Simulation summary

Q: What does DFT-r2SCAN give for Au at the Σ5 (001) twist grain boundary in bcc Mo (most stable site, one solute atom per 0.99 nm²)?
A: The shortest Au-Mo distance from the solute is 2.58 Å, the Bader charge of the Au solute is -1.17 e and the Voronoi volume of the Au solute is 17.0 Å³.